According to DFT (r2SCAN), MnP-type tungsten phosphide (space group Pnma) ((010) in-plane biaxial strain of -1%) has an electronic density of states near the Fermi level (within about 0.2 eV) of 0.361 states/eV per atom, a total energy per atom referenced to zero strain of 4.672 meV per atom and a mean biaxial stress (tension positive) of -5.147 GPa.
At the r2SCAN+SOC level, La3CuGe3 (lanthanum copper germanide) (space group Imm2) shows an electronic density of states near the Fermi level (within about 0.2 eV) of 0.784 states/eV per atom.
According to hybrid DFT (HSE06), WVC (tungsten vanadium carbide) (space group P-3m1) has an electronic density of states near the Fermi level (within about 0.2 eV) of 0.360 states/eV per atom.
According to DFT (r2SCAN), Ge (space group Cmcm) has an electronic density of states near the Fermi level (within about 0.2 eV) of 0.407 states/eV per atom and a ⟨v_F⟩ of 14.94 10⁵ m/s.
At the DFT (r2SCAN) level, Sc2SnSe (space group R-3m) (on the lattice of Sc2GeSe) shows an electronic density of states near the Fermi level (within about 0.2 eV) of 0.331 states/eV per atom and a ⟨v_F⟩ of 4.752 10⁵ m/s.
According to PBEsol+SOC, YAu5 (space group F-43m) has an electronic density of states near the Fermi level (within about 0.2 eV) of 0.493 states/eV per atom.
According to DFT (r2SCAN), intermetallic NbPd2Al3 (space group P4/mmm) has an electronic density of states near the Fermi level (within about 0.2 eV) of 0.302 states/eV per atom, an intraband plasma frequency ω_p (isotropic average) of 5.003 eV, an intraband plasma energy for polarisation parallel to the basal plane of 4.883 eV, a Drude plasma energy ħω_p along the c axis of 5.236 eV, a direction-averaged ρλ of 14.22 10⁻¹⁶ Ω m² and a resistivity–mean free path product in the basal plane of 14.77 10⁻¹⁶ Ω m².
At the MGGAC level, As1 Nb2 P3 Ta2 (space group Pmm2) shows an electronic density of states near the Fermi level (within about 0.2 eV) of 0.103 states/eV per atom.
According to DFT (r2SCAN), MnP-type nickel monosilicide ([001] axis strained by -3%, remaining dimensions unchanged) has an electronic density of states near the Fermi level (within about 0.2 eV) of 0.231 states/eV per atom, a total energy per atom referenced to zero strain of 8.634 meV per atom and a tension-positive uniaxial stress of -8.144 GPa.
According to DFT (r2SCAN), Sn2Ge3 (tin germanide) (space group C2/m) has an electronic density of states near the Fermi level (within about 0.2 eV) of 0.019 states/eV per atom.
At the DFT-PBEsol level, Cu2CdSnS2Te2 (space group Fmm2) (at 0.5 GPa) shows an electronic density of states near the Fermi level (within about 0.2 eV) of 0.082 states/eV per atom.
At the DFT (LDA) level, intermetallic CaLiZrIn (space group F-43m) shows an electronic density of states near the Fermi level (within about 0.2 eV) of 0.858 states/eV per atom and a ⟨v_F⟩ of 2.143 10⁵ m/s.